Relaxed structures from a DFT study of H2O adsorbed on Ni/Si-terminated NiSi(111) precovered with 13.0 O per nm²

They can include metastable forms and reference structures, such as a clean host or a free molecule. Learned potentials proposed many of the starting structures, and made any amorphous part.

A slab (H2Ni42O16Si48), relaxed in rev-vdW-DF2 with the first 51 atoms held:
108
Lattice="12.2077 0 0 -3.6401 9.4845 0 0 0 22.5" pbc="T T F"
Si 10.925 0.632 6
Si 5.643 3.794 6
Si 0.36 6.955 6
Ni 10.224 2.833 6.214
Ni 4.942 5.995 6.214
Ni -0.341 9.156 6.214
Si 5.426 0.475 6.349
Si 0.144 3.637 6.349
Si 7.069 6.798 6.349
Si 1.746 1.488 6.425
Si 8.671 4.65 6.425
Si 3.389 7.811 6.425
Ni 3.874 2.291 6.56
Ni -1.409 5.453 6.56
Ni 5.516 8.614 6.56
Si 8.455 1.331 6.774
Si 3.172 4.492 6.774
Si -2.11 7.654 6.774
Ni 6.365 2.25 7.511
Ni 1.083 5.412 7.511
Ni 8.008 8.573 7.511
Ni -0.119 1.743 7.78
Ni 6.806 4.905 7.78
Ni 1.523 8.066 7.78
Si 9.998 2.662 8.517
Si 4.716 5.824 8.517
Si -0.567 8.985 8.517
Ni 2.372 1.702 8.731
Ni 9.297 4.863 8.731
Ni 4.015 8.025 8.731
Si 6.102 0.357 8.942
Si 4.499 2.505 8.866
Si 0.82 3.518 8.942
Si -0.783 5.667 8.866
Si 7.745 6.68 8.942
Si 6.142 8.828 8.866
Ni 8.229 1.16 9.077
Ni 2.947 4.321 9.077
Ni -2.336 7.483 9.077
Si 0.603 0.2 9.291
Si 7.528 3.361 9.291
Si 2.246 6.522 9.291
Ni 10.721 1.119 10.028
Ni 5.438 4.28 10.028
Ni 0.156 7.441 10.028
Ni 4.236 0.612 10.297
Ni -1.046 3.773 10.297
Ni 5.879 6.934 10.297
Si 2.147 1.531 11.033
Si 9.072 4.692 11.033
Si 3.789 7.854 11.033
Ni 6.704 0.519 11.137
Ni 1.466 3.693 11.208
Si -0.066 5.565 11.349
Ni 8.315 6.867 11.365
Si 8.785 1.351 11.507
Ni 7.356 3.185 11.549
Ni 2.084 6.284 11.511
Si -1.727 7.766 11.508
Si 6.745 8.595 11.533
Ni -3.307 9.417 11.475
Si 5.18 2.236 11.577
Si 3.587 4.495 11.587
Si -0.397 2.231 11.722
Si 6.586 5.467 11.819
Si 1.335 8.571 11.834
Ni 9.78 3.194 12.52
Ni 4.558 6.336 12.486
Ni 2.901 0.028 12.598
Ni -2.021 5.833 12.733
Ni 10.524 0.868 12.923
Ni 4.724 8.954 12.856
Ni 3.361 2.594 12.989
Ni 0.032 7.138 12.989
Ni 5.514 3.954 13.055
Ni -0.156 4.105 13.083
Ni 1.095 1.692 13.183
Ni 6.664 1.677 13.322
Si 7.9 3.53 13.828
Si 8.254 6.403 13.759
Si 2.579 8.854 13.87
Si 1.746 3.609 14.217
O 0.539 0.582 14.638
Si 3.808 6.616 14.587
O 7.432 7.554 14.581
O 5.58 0.652 14.744
O 7.936 4.992 14.671
Si -1.364 6.462 14.73
Si 5.976 8.372 14.683
Si -1.697 9.279 14.757
Si 4.114 1.483 14.861
Si 9.791 1.701 14.924
O 2.467 7.543 14.885
O 8.249 2.382 15.012
Si 4.782 4.1 15.125
Si -0.489 3.891 15.307
O 3.511 5.16 15.357
O 5.05 7.25 15.55
O -1.863 7.81 15.509
O 9.756 0.215 15.668
O 3.083 0.529 15.701
O 10.752 2.689 15.835
O 1.111 3.667 15.765
H 6.855 4.947 15.819
O 4.515 2.705 15.925
O -1.018 5.352 15.894
O 5.928 4.936 16.249
H 5.657 5.927 16.246

A slab (H2Ni42O16Si48), relaxed in rev-vdW-DF2 with the first 51 atoms held:
108
Lattice="12.2077 0 0 -3.6401 9.4845 0 0 0 22.5" pbc="T T F"
Si 10.925 0.632 6
Si 5.643 3.794 6
Si 0.36 6.955 6
Ni 10.224 2.833 6.214
Ni 4.942 5.995 6.214
Ni -0.341 9.156 6.214
Si 5.426 0.475 6.349
Si 0.144 3.637 6.349
Si 7.069 6.798 6.349
Si 1.746 1.488 6.425
Si 8.671 4.65 6.425
Si 3.389 7.811 6.425
Ni 3.874 2.291 6.56
Ni -1.409 5.453 6.56
Ni 5.516 8.614 6.56
Si 8.455 1.331 6.774
Si 3.172 4.492 6.774
Si -2.11 7.654 6.774
Ni 6.365 2.25 7.511
Ni 1.083 5.412 7.511
Ni 8.008 8.573 7.511
Ni -0.119 1.743 7.78
Ni 6.806 4.905 7.78
Ni 1.523 8.066 7.78
Si 9.998 2.662 8.517
Si 4.716 5.824 8.517
Si -0.567 8.985 8.517
Ni 2.372 1.702 8.731
Ni 9.297 4.863 8.731
Ni 4.015 8.025 8.731
Si 6.102 0.357 8.942
Si 4.499 2.505 8.866
Si 0.82 3.518 8.942
Si -0.783 5.667 8.866
Si 7.745 6.68 8.942
Si 6.142 8.828 8.866
Ni 8.229 1.16 9.077
Ni 2.947 4.321 9.077
Ni -2.336 7.483 9.077
Si 0.603 0.2 9.291
Si 7.528 3.361 9.291
Si 2.246 6.522 9.291
Ni 10.721 1.119 10.028
Ni 5.438 4.28 10.028
Ni 0.156 7.441 10.028
Ni 4.236 0.612 10.297
Ni -1.046 3.773 10.297
Ni 5.879 6.934 10.297
Si 2.147 1.531 11.033
Si 9.072 4.692 11.033
Si 3.789 7.854 11.033
Ni 6.71 0.519 11.169
Ni 1.447 3.695 11.189
Ni 8.332 6.873 11.341
Si -0.091 5.569 11.367
Si 8.817 1.335 11.492
Si 5.184 2.258 11.506
Si 3.55 4.482 11.549
Ni 2.062 6.285 11.513
Si -1.723 7.75 11.526
Si 6.767 8.593 11.528
Ni -3.28 9.437 11.486
Ni 7.377 3.167 11.568
Si -0.36 2.259 11.755
Si 6.611 5.471 11.811
Si 1.304 8.558 11.84
Ni 4.545 6.312 12.43
Ni 9.829 3.185 12.491
Ni 2.894 0.024 12.61
Ni -2.047 5.801 12.741
Ni 10.563 0.852 12.928
Ni 5.431 3.981 12.946
Ni 4.753 8.94 12.854
Ni 3.345 2.562 12.966
Ni 0 7.12 13.047
Ni -0.056 4.154 13.165
Ni 1.095 1.704 13.263
Ni 6.522 1.752 13.348
Si 8.015 3.385 13.848
Si 8.201 6.268 13.769
Si 2.619 8.836 13.829
Si 1.846 3.701 14.32
Si 3.708 6.508 14.467
O 0.546 0.412 14.572
O 7.359 7.403 14.597
O 5.573 0.59 14.734
O 7.877 4.85 14.675
Si 5.909 8.229 14.682
Si -1.7 9.1 14.742
Si 4.049 1.329 14.811
Si -1.389 6.277 14.763
O 2.405 7.474 14.785
Si 9.832 1.525 14.971
Si 4.685 3.948 14.993
O 8.335 2.283 15.069
O 3.322 4.995 15.181
Si -0.441 3.735 15.353
O 4.933 7.085 15.496
O -1.877 7.645 15.523
O 9.727 0.038 15.707
O 3.066 0.364 15.693
H 6.72 4.809 15.717
O 1.152 3.565 15.844
O 10.845 2.485 15.852
O 4.398 2.595 15.852
O -1.066 5.168 15.935
O 5.776 4.805 16.127
H 5.513 5.811 16.115

A slab (H2Ni42O16Si48), relaxed in rev-vdW-DF2 with the first 51 atoms held:
108
Lattice="12.2077 0 0 -3.6401 9.4845 0 0 0 22.5" pbc="T T F"
Si 10.925 0.632 6
Si 5.643 3.794 6
Si 0.36 6.955 6
Ni 10.224 2.833 6.214
Ni 4.942 5.995 6.214
Ni -0.341 9.156 6.214
Si 5.426 0.475 6.349
Si 0.144 3.637 6.349
Si 7.069 6.798 6.349
Si 1.746 1.488 6.425
Si 8.671 4.65 6.425
Si 3.389 7.811 6.425
Ni 3.874 2.291 6.56
Ni -1.409 5.453 6.56
Ni 5.516 8.614 6.56
Si 8.455 1.331 6.774
Si 3.172 4.492 6.774
Si -2.11 7.654 6.774
Ni 6.365 2.25 7.511
Ni 1.083 5.412 7.511
Ni 8.008 8.573 7.511
Ni -0.119 1.743 7.78
Ni 6.806 4.905 7.78
Ni 1.523 8.066 7.78
Si 9.998 2.662 8.517
Si 4.716 5.824 8.517
Si -0.567 8.985 8.517
Ni 2.372 1.702 8.731
Ni 9.297 4.863 8.731
Ni 4.015 8.025 8.731
Si 6.102 0.357 8.942
Si 4.499 2.505 8.866
Si 0.82 3.518 8.942
Si -0.783 5.667 8.866
Si 7.745 6.68 8.942
Si 6.142 8.828 8.866
Ni 8.229 1.16 9.077
Ni 2.947 4.321 9.077
Ni -2.336 7.483 9.077
Si 0.603 0.2 9.291
Si 7.528 3.361 9.291
Si 2.246 6.522 9.291
Ni 10.721 1.119 10.028
Ni 5.438 4.28 10.028
Ni 0.156 7.441 10.028
Ni 4.236 0.612 10.297
Ni -1.046 3.773 10.297
Ni 5.879 6.934 10.297
Si 2.147 1.531 11.033
Si 9.072 4.692 11.033
Si 3.789 7.854 11.033
Si 5.294 2.342 11.215
Ni 1.382 3.743 11.196
Ni 8.36 6.855 11.198
Si 3.524 4.542 11.347
Ni 6.77 0.522 11.399
Si -0.159 5.519 11.365
Si 6.945 8.643 11.446
Si 8.903 1.236 11.53
Ni 7.386 3.116 11.507
Si -1.784 7.723 11.506
Ni 0.448 0.036 11.569
Ni 1.99 6.287 11.67
Si -0.263 2.36 11.923
Si 6.67 5.427 11.923
Si 1.363 8.564 11.853
Ni 4.546 6.272 12.351
Ni 2.978 0.029 12.457
Ni 9.681 3.062 12.478
Ni 5.25 3.935 12.797
Ni -2.113 5.667 12.797
Ni 5.115 8.706 12.8
Ni 3.001 2.894 12.861
Ni -0.117 7.111 12.931
Ni 10.854 0.781 13.12
Ni 5.038 1.395 13.146
Si 1.899 4.825 13.501
Si 6.956 0.319 13.861
Si 8.156 5.682 13.929
Ni -0.753 3.106 14
Ni 1.108 8.762 14.073
O 2.046 1.471 14.221
Si 0.642 0.535 14.345
Si 3.832 6.973 14.318
Si 8.623 2.828 14.468
Si -0.726 5.6 14.493
O 0.598 4.53 14.608
O 7.45 6.932 14.74
Si 6.186 8.018 14.742
O 7.531 1.591 14.767
Si 4.208 3.939 14.765
O 2.904 8.32 14.784
O -2.444 8.54 14.834
Si 3.598 1.25 14.91
O 7.888 4.293 14.912
O 3.085 5.394 14.86
Si -0.878 8.08 15.039
Si 10.597 1.123 15.35
O 5.015 7.015 15.512
H 6.387 4.38 15.617
O 9.728 2.482 15.723
O -0.019 1.222 15.763
O 3.774 2.68 15.768
O -0.873 6.595 15.832
O 5.431 4.623 15.872
H 5.368 5.689 15.857
O 6.368 9.183 15.918
O -0.224 9.386 15.925

A slab (Ni42O15Si48), relaxed in rev-vdW-DF2 with the first 51 atoms held:
105
Lattice="12.2077 0 0 -3.6401 9.4845 0 0 0 22.5" pbc="T T F"
Si 10.925 0.632 6
Si 5.643 3.794 6
Si 0.36 6.955 6
Ni 10.224 2.833 6.214
Ni 4.942 5.995 6.214
Ni -0.341 9.156 6.214
Si 5.426 0.475 6.349
Si 0.144 3.637 6.349
Si 7.069 6.798 6.349
Si 1.746 1.488 6.425
Si 8.671 4.65 6.425
Si 3.389 7.811 6.425
Ni 3.874 2.291 6.56
Ni -1.409 5.453 6.56
Ni 5.516 8.614 6.56
Si 8.455 1.331 6.774
Si 3.172 4.492 6.774
Si -2.11 7.654 6.774
Ni 6.365 2.25 7.511
Ni 1.083 5.412 7.511
Ni 8.008 8.573 7.511
Ni -0.119 1.743 7.78
Ni 6.806 4.905 7.78
Ni 1.523 8.066 7.78
Si 9.998 2.662 8.517
Si 4.716 5.824 8.517
Si -0.567 8.985 8.517
Ni 2.372 1.702 8.731
Ni 9.297 4.863 8.731
Ni 4.015 8.025 8.731
Si 6.102 0.357 8.942
Si 4.499 2.505 8.866
Si 0.82 3.518 8.942
Si -0.783 5.667 8.866
Si 7.745 6.68 8.942
Si 6.142 8.828 8.866
Ni 8.229 1.16 9.077
Ni 2.947 4.321 9.077
Ni -2.336 7.483 9.077
Si 0.603 0.2 9.291
Si 7.528 3.361 9.291
Si 2.246 6.522 9.291
Ni 10.721 1.119 10.028
Ni 5.438 4.28 10.028
Ni 0.156 7.441 10.028
Ni 4.236 0.612 10.297
Ni -1.046 3.773 10.297
Ni 5.879 6.934 10.297
Si 2.147 1.531 11.033
Si 9.072 4.692 11.033
Si 3.789 7.854 11.033
Ni 6.701 0.515 11.121
Ni 1.469 3.695 11.232
Ni 8.327 6.871 11.349
Si -0.068 5.569 11.354
Si 8.765 1.368 11.503
Ni 7.357 3.195 11.546
Si 3.58 4.537 11.535
Ni 2.078 6.298 11.511
Si -1.711 7.803 11.532
Si 6.756 8.604 11.522
Ni -3.309 9.417 11.471
Si 5.171 2.188 11.606
Si -0.425 2.228 11.728
Si 6.601 5.482 11.788
Si 1.355 8.581 11.857
Ni 4.59 6.347 12.526
Ni 2.937 0.074 12.65
Ni 9.734 3.204 12.562
Ni -2.027 5.853 12.741
Ni 4.751 8.956 12.829
Ni 10.484 0.887 12.907
Ni 5.479 3.968 12.93
Ni 0.04 7.155 12.983
Ni 1.105 1.697 13.149
Ni 3.393 2.636 13.076
Ni -0.213 4.104 13.065
Ni 6.716 1.652 13.305
Si 8.269 6.44 13.786
Si 7.779 3.608 13.87
Si 2.686 8.729 13.879
Si 1.66 3.583 14.19
O 7.563 7.732 14.477
O 7.769 5.083 14.624
O 0.624 0.772 14.746
Si -1.382 6.554 14.723
Si 6.087 8.48 14.682
O 5.702 0.539 14.752
Si 4.299 3.876 14.775
Si 4.069 6.61 14.752
Si -1.683 9.363 14.82
Si 4.234 1.326 14.87
Si 9.778 1.846 14.898
O 2.642 7.451 14.928
O 8.207 2.453 15.013
Si -0.507 4.005 15.318
O -1.933 7.88 15.497
O 9.839 0.356 15.616
O 3.839 5.2 15.596
O 5.25 7.383 15.588
O 3.18 0.466 15.769
O 4.635 2.657 15.814
O 10.704 2.833 15.841
O 1.094 3.755 15.753
O -0.988 5.475 15.896
